First-principles data

crystal	case	theory	remark	indium-115 quadrupolar coupling C_Q [MHz]	electric-field-gradient (EFG) asymmetry η
amorphous InGaZnO4	In atom (with a share of the trapped electrons; neighbours O at 2.18, 2.32 and 2.46 Å; nearest metal Zn at 3.08 Å; 2.35 Å from the defect) at an O vacancy holding two H (charge 0; as one H on metal and a hydroxyl; the missing O was bonded to 3 In; nearest metals In at 2.0 Å, In at 2.1 Å, In at 2.3 Å, Zn at 3.0 Å and Zn at 3.2 Å)	HSE06 on r²SCAN geometries	such values missed their lab check, which had only other elements; a learned potential made the glass; it may ionize in a larger cell; includes a lasting rearrangement of the glass	-312	0.45